First-principles data

YScGe₂O₇ (space group C2) by MACE-MPA-0 (machine-learned potential) → energy of formation -2.74 eV/atom
MgCd₂ZnS₃O (space group Pm) by TPSS (remark: doubtful: it includes the strain energy of another functional's geometry) → energy of formation -0.99 eV/atom
K₂TeBr₄ (space group I4/mmm) by r2SCAN meta-GGA → energy of formation -1.38 eV/atom
Li₄Ge₄AsP₃ (space group R3m) by HSE06 hybrid DFT → energy of formation -0.34 eV/atom
Cd3MnSe4 (space group R3m) by AM05 (remark: not the ground state) → energy of formation -0.49 eV/atom
PdNi2AgSn2 (space group Cmmm) by r2SCAN meta-GGA → energy of formation -0.10 eV/atom
In3AlSb4 (space group R3m) by HSE06 hybrid DFT → energy of formation -0.23 eV/atom
NaAgNb6O16 (space group C2) by MACE-MPA-0+D3(BJ) (machine-learned potential) → energy of formation -2.55 eV/atom
ZrPtPd₂ (space group P4/mmm) by DFT-LDA → energy of formation -0.95 eV/atom
Ge₂Si₃ (space group P6₃/mmc) by HSE06 hybrid DFT → energy of formation 0.46 eV/atom
TaVSe₅ (space group P1̄) by DFT (PBEsol) → energy of formation -0.51 eV/atom
CdAu₂F₈ (space group C2/m) by DFT-LDA → energy of formation -1.41 eV/atom
CaGa2P2O7 (space group R32) by DFT (PBEsol) → energy of formation -2.06 eV/atom
Ag₂PtPd (space group P4/mmm) by DFT-LDA (remark: doubtful: it includes the strain energy of another functional's geometry) → energy of formation 0.04 eV/atom
TaMo₂AlB₈ (space group P6/mmm) by PET-OMAD-S (machine-learned potential) → energy of formation -0.37 eV/atom
NaCdAs (space group F4̄3m) by MACE-MPA-0 (machine-learned potential) → energy of formation -0.36 eV/atom
LiHgI₃ (space group C2/m) by r²SCAN+D3(BJ) → energy of formation -0.96 eV/atom
Sc₃Ir₂Ga (space group P4/mmm) by PET-OMAD-S (machine-learned potential) → energy of formation -0.89 eV/atom
Zr₂LiAu (space group P4/mmm) by DFT (PBEsol) → energy of formation -0.22 eV/atom
ZrAgCu (space group I4mm) by HSE06 hybrid DFT → energy of formation -0.04 eV/atom
HfNi₆Sb (space group P4/mmm) by r2SCAN meta-GGA → energy of formation -0.29 eV/atom
Al₃P₂Bi (space group P4̄m2) by DFT (PBEsol) → energy of formation -0.27 eV/atom
CdInGaSe₂Te₂ (space group C2) by PET-MAD-S 1.6 (machine-learned potential) → energy of formation -0.62 eV/atom
PtAu₂Cu₉ (space group P3̄m1) by r2SCAN meta-GGA → energy of formation -0.09 eV/atom
HfTiC (space group Fmmm) by PET-OMat-S (machine-learned potential) → energy of formation -0.25 eV/atom
Zr₈AlGa (space group P4/m) by r2SCAN meta-GGA → energy of formation -0.20 eV/atom
Pb₃CdSe₄ (space group R3̄m) by DFT (PBEsol) → energy of formation -0.52 eV/atom
CaYCu₂Ge₂ (space group P3̄m1) by HSE06 hybrid DFT → energy of formation -0.63 eV/atom
LiMgN₃O₆ (space group R3m) by DFT-LDA (remark: doubtful: it includes the strain energy of another functional's geometry) → energy of formation -1.22 eV/atom
LaAu₄Pd (space group F4̄3m) by r2SCAN meta-GGA → energy of formation -0.55 eV/atom
GaPO₄ (space group I4̄) by HSE06 hybrid DFT → energy of formation -2.31 eV/atom; vs measured: GaPO4 (trigonal, P3121): formation enthalpy = -1413 kJ/mol, or -2.441 eV/atom
Hg₂BC₂ (space group I4/mmm) by r2SCAN meta-GGA → energy of formation 1.21 eV/atom